Computed values

Within r2SCAN+rVV10, Rb$_2$HgI$_2$Cl$_2$ (space group No. 11) is found to have a V$_{zz}$(Hg) of -19.4 ×10²¹ V/m², an asymmetry parameter η of the Hg EFG tensor of 0.71, a magnitude of the Hg quadrupole coupling constant of 181 MHz and a highest nuclear quadrupole resonance frequency of mercury of 97.9 MHz.

Y$_6$IrIn$_2$ (space group No. 38) was studied in r²SCAN, where its V$_{zz}$(Ir) equals 33.7 ×10²¹ V/m², its asymmetry parameter η of the Ir EFG tensor equals 0.24, its magnitude of the Ir quadrupole coupling constant equals 665 MHz, its highest nuclear quadrupole resonance frequency of iridium equals 335 MHz and its asymmetry parameter η of the In EFG tensor equals 0.11.

LaAu4Cd2 (space group I4/mmm) was studied in r²SCAN, where its V$_{zz}$(Au) equals 10.2 ×10²¹ V/m² and its asymmetry parameter η of the Au EFG tensor equals 0.03.

Within r²SCAN, Hf$_3$IrAl$_3$Ge$_2$ (space group No. 189) is found to have a V$_{zz}$(Hf) of -10.8 ×10²¹ V/m², an asymmetry parameter η of the Hf EFG tensor of 0.86, a magnitude of the Hf quadrupole coupling constant of 880 MHz, a highest nuclear quadrupole resonance frequency of hafnium of 174 MHz, a V$_{zz}$(Ir) of -3.44 ×10²¹ V/m² and an asymmetry parameter η of the Ir EFG tensor of 0.00.

Within r²SCAN, Sr$_3$IrIn (space group No. 59) is found to have a V$_{zz}$(Ir) of 9.86 ×10²¹ V/m², an asymmetry parameter η of the Ir EFG tensor of 0.84, a magnitude of the Ir quadrupole coupling constant of 195 MHz and a highest nuclear quadrupole resonance frequency of iridium of 108 MHz.

Within r2SCAN+rVV10, Cs2IrBr2F4 (space group I4/mmm) is found to have a V$_{zz}$(Ir) of -42.6 ×10²¹ V/m² and an asymmetry parameter η of the Ir EFG tensor of 0.00.

YSc$_2$Ir (space group No. 62) was studied in r²SCAN, where its V$_{zz}$(Ir) equals 29.8 ×10²¹ V/m², its asymmetry parameter η of the Ir EFG tensor equals 0.00, its magnitude of the Ir quadrupole coupling constant equals 588 MHz and its highest nuclear quadrupole resonance frequency of iridium equals 294 MHz.

SrRhIr (space group No. 74) was studied in r²SCAN, where its V$_{zz}$(Ir) equals -12.4 ×10²¹ V/m², its asymmetry parameter η of the Ir EFG tensor equals 0.20, its magnitude of the Ir quadrupole coupling constant equals 246 MHz and its highest nuclear quadrupole resonance frequency of iridium equals 124 MHz.

La3NiIr2Sn3 (space group P-62m) was studied in r²SCAN, where its V$_{zz}$(Ir) equals 40.7 ×10²¹ V/m², its asymmetry parameter η of the Ir EFG tensor equals 0.00, its magnitude of the Ir quadrupole coupling constant equals 803 MHz and its highest nuclear quadrupole resonance frequency of iridium equals 401 MHz.

YIrSi (space group No. 129) was studied in r²SCAN, where its V$_{zz}$(Ir) equals -4.05 ×10²¹ V/m², its asymmetry parameter η of the Ir EFG tensor equals 0.00, its magnitude of the Ir quadrupole coupling constant equals 79.8 MHz and its highest nuclear quadrupole resonance frequency of iridium equals 39.9 MHz.

Within r²SCAN, CaPtZnSi2 (space group I-4m2) is found to have a V$_{zz}$(Pt) of -7.35 ×10²¹ V/m² and an asymmetry parameter η of the Pt EFG tensor of 0.00.

Sr2CaN (space group Immm) was studied in r2SCAN+rVV10, where its V$_{zz}$(Ca) equals -9.19 ×10²¹ V/m² and its asymmetry parameter η of the Ca EFG tensor equals 0.26.

Within r²SCAN, MnNiIrGa (space group No. 119) is found to have a V$_{zz}$(Ir) of 10.8 ×10²¹ V/m², an asymmetry parameter η of the Ir EFG tensor of 0.00, a magnitude of the Ir quadrupole coupling constant of 213 MHz and a highest nuclear quadrupole resonance frequency of iridium of 107 MHz.

Within r²SCAN, Sc$_5$IrAu$_4$ (space group No. 123) is found to have a V$_{zz}$(Ir) of -1.97 ×10²¹ V/m², an asymmetry parameter η of the Ir EFG tensor of 0.00, a magnitude of the Ir quadrupole coupling constant of 38.8 MHz and a highest nuclear quadrupole resonance frequency of iridium of 19.4 MHz.

PtIn$_6$Bi$_2$ (space group No. 189) was studied in r2SCAN+rVV10, where its V$_{zz}$(Pt) equals 3.12 ×10²¹ V/m² and its asymmetry parameter η of the Pt EFG tensor equals 0.00.

Ti$_2$AuGa$_2$ (space group No. 127) was studied in r²SCAN, where its V$_{zz}$(Au) equals -1.67 ×10²¹ V/m² and its asymmetry parameter η of the Au EFG tensor equals 0.00.

Within r2SCAN+rVV10, Fr$_3$AuI$_6$ (space group No. 71) is found to have a V$_{zz}$(Au) of 14.4 ×10²¹ V/m², an asymmetry parameter η of the Au EFG tensor of 0.01, a magnitude of the Au quadrupole coupling constant of 191 MHz and a highest nuclear quadrupole resonance frequency of gold of 95.6 MHz.

FeNi$_5$Pt$_2$ (space group No. 139) was studied in r²SCAN, where its V$_{zz}$(Fe) equals -0.01 ×10²¹ V/m², its V$_{zz}$(Pt) equals 9.12 ×10²¹ V/m² and its asymmetry parameter η of the Pt EFG tensor equals 0.00.

CaAu$_2$Sb (space group No. 47) was studied in r²SCAN, where its V$_{zz}$(Au) equals 35.9 ×10²¹ V/m² and its asymmetry parameter η of the Au EFG tensor equals 0.37.

Pd$_2$IrSe$_6$ (space group No. 12) was studied in r2SCAN+rVV10, where its V$_{zz}$(Ir) equals 12.0 ×10²¹ V/m², its asymmetry parameter η of the Ir EFG tensor equals 0.22, its magnitude of the Ir quadrupole coupling constant equals 237 MHz and its highest nuclear quadrupole resonance frequency of iridium equals 119 MHz.

Within r2SCAN+rVV10, IrTeSe (space group No. 156) is found to have a V$_{zz}$(Ir) of 5.82 ×10²¹ V/m², an asymmetry parameter η of the Ir EFG tensor of 0.00, a magnitude of the Ir quadrupole coupling constant of 115 MHz and a highest nuclear quadrupole resonance frequency of iridium of 57.4 MHz.

Within r²SCAN, LaPtZnGe$_2$ (space group No. 129) is found to have a V$_{zz}$(Pt) of -6.33 ×10²¹ V/m² and an asymmetry parameter η of the Pt EFG tensor of 0.00.

Within r2SCAN+rVV10, Cs2IrCl2F4 (space group I4/mmm) is found to have a V$_{zz}$(Ir) of -46.8 ×10²¹ V/m² and an asymmetry parameter η of the Ir EFG tensor of 0.00.

Within r²SCAN, Mg2PtSi2 (space group C2/m) is found to have a V$_{zz}$(Pt) of 19.9 ×10²¹ V/m² and an asymmetry parameter η of the Pt EFG tensor of 0.42.